HSE gives PbTe2 [No. 140] (sheared by +6.75% between the [110] and [001] axes) a total energy per atom referenced to zero strain of 10.05 meV atom⁻¹ and a shear stress τ of 1.439 GPa.

WC gives LiAlI4 [I-4] (-0.5% biaxial strain in the (100) plane) a total energy per atom referenced to zero strain of 0.080 meV atom⁻¹ and a ⟨σ∥⟩ (tension positive) of -0.059 GPa.

AM05 gives GaAl2B2Sb5 [No. 160] (uniaxial strain ε = -0.5% along [0001]) a total energy per atom referenced to zero strain of 0.257 meV atom⁻¹ and a σ (uniaxial, tension positive) of -0.659 GPa.

MEAM (force field) gives B2 CoAl [No. 221] (sheared by +2.4% between the [110] and [001] axes) a total energy per atom referenced to zero strain of 2.930 meV atom⁻¹ and a shear stress τ of 3.353 GPa.

PET-OMAD-S (machine-learned potential) gives wurtzite ZnS (under biaxial strain of +1% in the (10-10) plane) a total energy per atom referenced to zero strain of 1.646 meV atom⁻¹ and a ⟨σ∥⟩ (tension positive) of 1.356 GPa.

r²SCAN predicts that Mg2SiO4 [No. 164] (under biaxial strain of +3% in the (0001) plane, other dimensions fixed) has a total energy per atom referenced to zero strain of 14.50 meV atom⁻¹ and a ⟨σ∥⟩ (tension positive) of 6.919 GPa.

HSEsol gives Si [No. 206] (under biaxial strain of +1% in the (111) plane, other dimensions fixed) a total energy per atom referenced to zero strain of 2.555 meV atom⁻¹ and a ⟨σ∥⟩ (tension positive) of 2.347 GPa.

LDA predicts that CdHgSeTe [No. 160] (under biaxial strain of +3% in the (0001) plane) has a total energy per atom referenced to zero strain of 13.68 meV atom⁻¹ and a ⟨σ∥⟩ (tension positive) of 2.328 GPa.

Stillinger-Weber (force field) gives Cd3HgZn2Te6 [No. 8] (under biaxial strain of +3% in the (100) plane) a total energy per atom referenced to zero strain of 10.98 meV atom⁻¹ and a ⟨σ∥⟩ (tension positive) of 1.803 GPa.

PET-OMAD-S (machine-learned potential) gives SnHfO3 [R3m] (-4.5% biaxial strain in the (0001) plane) a total energy per atom referenced to zero strain of 53.01 meV atom⁻¹ and a ⟨σ∥⟩ (tension positive) of -13.48 GPa.

r²SCAN predicts that scheelite ZrGeO4 (under biaxial strain of +4.5% in the (001) plane) has a total energy per atom referenced to zero strain of 56.81 meV atom⁻¹ and a ⟨σ∥⟩ (tension positive) of 17.85 GPa.

PET-OMat-S (machine-learned potential) gives LuMoO4Cl [P-1] (-1% biaxial strain in the (001) plane) a total energy per atom referenced to zero strain of 1.547 meV atom⁻¹ and a ⟨σ∥⟩ (tension positive) of -1.501 GPa.